Simulation summary

F-terminated Si(111) with one F per top-layer Si atom, etch step (*Si)3Si• + HCl(g) → (*Si)3SiCl + H(g) (the dangling bond taking Cl from HCl), 1.15 nm² cell | HSE06-D3(BJ)//r2SCAN+rVV10 with a CCSD(T) cluster correction (remark: not checked against measurements) | adsorption energy before reaction (negative if bound): -0.22 eV | reaction energy (from the separated reactants to the separated products): 0.39 eV | reaction energy (from the separated reactants to the adsorbed products, before desorption): 0.38 eV | desorption energy of the gaseous product: 0.01 eV